{"compound": "Ir(111) surface with a 1/4 ML (2×2) oxygen overlayer in fcc hollow sites", "system": "surface Ir atom (bonded to 9 Ir, and to S of the adsorbate; 1.0 Å below the adsorbate-free surface's top heavy atom) beside intact adsorbed SOCl2, adsorption density 0.98 nm⁻²", "method": "r2SCAN ΔSCF on r2SCAN+rVV10 geometries", "remark": "at best metastable, as a reacted form is lower", "core-level Ir 4f7/2 binding energy (from the Fermi level, calibrated to one measured line) [eV]": 60.63, "core-level Ir 4f7/2 binding-energy shift (relative to the substrate's own line) [eV]": -0.18, "initial-state part of the Ir 4f7/2 shift (relative to the substrate's own line) [eV]": -0.39, "final-state (screening) part of the Ir 4f7/2 shift (relative to the substrate's own line) [eV]": 0.21}